First-principles data

Task: estimate the GGA-PBEsol result for the (010) face of Sn<sub>2</sub>CuAu (space group #58) (3.6 Å film).
Answer: mean distance to the nearest neighbour 2.626 Å, distance between the film's outermost nuclei 1.787 Å and shortest distance between two atoms 2.623 Å

Q: What does GGA-PBEsol give for the (110) face of L21 SnCo<sub>2</sub>Zr (8.8 Å film) (remark: doubtful)?
A: The spin polarisation near the Fermi level is -0.39 %.